First-principles data

Calculations on PH* on Mo(110) with rev-vdW-DF2 yield a net QTAIM charge on the adsorbate of -0.66 e, an adsorption-induced work function change at a coverage of one adsorbate per 1.12 nm² of -0.14 eV and a harmonic ν_max of the adsorbate of 2259 cm^-1.
Calculations on SiH4(ad) on an Ir(111) slab preloaded with 3.1 acac ligands per nm² (1.61 nm² cell, acac: acetylacetonate) with rev-vdW-DF2 (remark: a pose with a barely broken bond is lower; an adsorbed state may be short-lived; it may split as it lands; the layer has a lower arrangement that the search missed; the search may have missed a lower arrangement of the layer) yield a net QTAIM charge on the adsorbate of 0.01 e, a ΔΦ_ads of 0.05 eV and a harmonic ν_max of the adsorbate of 2200 cm^-1.
Calculations on Hf(NMe2)4 adsorbed on bare GaAs(110) (coverage 0.74 per nm², intact) with r²SCAN+rVV10 yield a net atoms-in-molecules (Bader) charge on the adsorbate of 0.11 e and an E_vac(after adsorption) − E_vac(before adsorption) of -1.26 eV.
Calculations on aniline adsorbed on bare α-Al2O3(0001) (coverage 0.73 per nm², intact) with r²SCAN+rVV10 yield a net atoms-in-molecules (Bader) charge on the adsorbate of 0.04 e and an E_vac(after adsorption) − E_vac(before adsorption) of -0.88 eV.
With r²SCAN+rVV10, we obtain for OH on bare TiN(111) (Ti termination) (coverage 1.08 per nm², intact) (remark: the slab's magnetism is unchecked; the slab's magnetism is probably much exaggerated; at best metastable, as a reacted form is lower in r2SCAN+rVV10) a net atoms-in-molecules (Bader) charge on the adsorbate of -0.78 e, a change in work function on adsorption (ΔΦ) of -0.41 eV and a modulus of the adsorbate's Hirshfeld-projected spin magnetic moment of 0.06 Bohr magnetons.
Calculations on CHCHCCHCHCHC* on Rh(111) with rev-vdW-DF2 yield a net QTAIM charge on the adsorbate of -0.69 e, an adsorption-induced work function change at a coverage of one adsorbate per 1.01 nm² of -0.91 eV and a harmonic ν_max of the adsorbate of 3069 cm^-1.
Calculations on RuH(PF2)(PF3) adsorbed on Ru(0001) with rev-vdW-DF2 yield a net QTAIM charge on the adsorbate of -0.34 e, an adsorption-induced work function change at a coverage of one adsorbate per 1.02 nm² of 0.35 eV and a harmonic ν_max of the adsorbate of 1365 cm^-1.
Calculations on CH3N(CH)CH2CN(CH3)CH3* on Co(0001) with rev-vdW-DF2 yield a net QTAIM charge on the adsorbate of -0.74 e, an adsorption-induced work function change at a coverage of one adsorbate per 0.85 nm² of -1.84 eV and a harmonic ν_max of the adsorbate of 3019 cm^-1.